Calculated properties

BeGeAs2 (space group I-42d), (110) surface, slab: large
functional: the study of adsorption in HSE06 (starting from r2SCAN's structures)
HSE06 adsorption energy of CO: -0.69 eV

beta-calcium nitride
functional: r2SCAN meta-GGA
density ρ: 2.73 g/cm^3
energy above the lowest-energy combination of other phases: 17 meV/atom
cohesive energy (E_coh): 4.11 eV/atom
experimental value: Ca3N2 (β, pseudohexagonal): density 2.67 g/cm³ (theoretical (X-ray) density)

K2BaGeTe4 (space group P-421c)
functional: r2SCAN meta-GGA
formation energy from the elements: -1.1 eV/atom

Li6Cu4Zn4BeSi5S20 (space group I-4)
functional: r2SCAN meta-GGA
elastic shear modulus: 31 GPa
Young's modulus: 79 GPa

BaGe2O5 (barium digermanate) (space group C2/m)
functional: r2SCAN meta-GGA
net magnetic moment μ: 0.0 μ_B/atom

LiAlTe2 (space group I-42d), (211) surface
functional: r2SCAN meta-GGA
specific surface energy: 0.5 J/m²

CrBe31C16 (space group I-43m)
functional: r2SCAN meta-GGA
volume: 7 Å³ per atom

Y3Zr2Sn2Sb (space group Cmcm), (100) slab
functional: RPBE
remark: on the Y side of (100), C next to Y, H to Y and Zr
dissociative adsorption barrier of gas-phase CH4 (RPBE): 0.61 eV
RPBE energy of the CH4 dissociation transition state relative to the gas-phase molecule and clean surface: 0.61 eV

BeB12H12 (space group C2/m)
functional: HSEsol
volume: 10 Å³ per atom

Ru7Nb3O20 (space group Cmmm)
functional: r2SCAN meta-GGA
volume: 11 Å³ per atom

B2C17N5 (space group Cm)
functional: r2SCAN+rVV10
exfoliation energy per unit area: 78.7 meV/Å²
exfoliation energy E_exf (dispersion term omitted): 58.9 meV/Å²

LiNiAl2 (space group Fm-3m)
functional: r2SCAN meta-GGA
K0: 114 GPa

Ba4Pb3TiO12 (space group R-3c)
functional: HSE06 hybrid DFT
calculated E_gap: 1.8 eV

Hf2As4O13 (space group P21)
functional: HSE06 hybrid DFT
calculated minimum direct band gap: 4.60 eV
calculated band gap including spin-orbit coupling: 4.53 eV

Be2ZrN2 (space group P63/mmc)
functional: r2SCAN meta-GGA
density ρ: 5.29 g/cm^3
cohesive energy (E_coh): 5.83 eV/atom

CdBe3Se4 (space group P21), (201) slab
functional: r2SCAN+rVV10
specific surface energy: 0.6 J/m²

MgAs2O6 (space group P-31m), (10-12) slab
functional: r2SCAN+rVV10
IP: 7.7 eV

InAl4N5 (space group I-4), temperature: 1600
functional: PET-MAD, by classical dynamics
mean linear thermal expansion coefficient from 300 to 1600 K by molecular dynamics with a universal interatomic potential: 6.4 ppm/°C

Ti5HgB8 (space group P-6m2)
functional: r2SCAN meta-GGA
calculated E_gap: 0.0 eV

PtAu2Se4 (space group P2/m)
functional: r2SCAN+D4
net magnetic moment μ: 0.0 μ_B/atom

Cs2TeO3 (cesium tellurite) (space group P321)
functional: r2SCAN meta-GGA
formation energy from the elements: -1.6 eV/atom

KLaTi3Bi3Sb2 (space group C2/m)
functional: r2SCAN+rVV10
K0: 44 GPa

Sm4(HO2)(SeO3)4(OH)3·4H2O (space group P1), (001) slab
functional: r2SCAN+rVV10
specific surface energy: 0.3 J/m²

Ta2C (tantalum hemicarbide) (space group P63mc)
functional: r2SCAN meta-GGA
formation energy from the elements: -0.7 eV/atom
experimental value: Ta2C (P-3m1): formation enthalpy -51 kcal/mol (298 K)